Calculations on monoclinic (P21/c) Hf0.5Zr0.5O2 with Zn on 6.25% of the cation sites and W on 6.25% of the cation sites (stress-free, one quasi-random Hf14Zr14Zn2W2O64 cell) with r2SCAN+rVV10 yield an effective coordination number around W of 6.3, a mean bond length around W of 1.966 Å, an effective coordination number around O of 3.3 and a mean bond length around O of 2.112 Å.